Calculated properties

Compound & Space group & Theory & E_f [eV per atom] \\
\hline
tetragonal SrTiN2 & P4/nmm & DFT-r2SCAN & -1.62 \\
tetragonal Zn2GeSiP4 & I-4 & DFT-HSE06 & -0.34 \\
orthorhombic Tl2Cu2SnS4 & Fmm2 & r²SCAN+rVV10 & -0.41 \\
Sc24CrSe23S24 & P1 & DFT-r2SCAN & -1.70 \\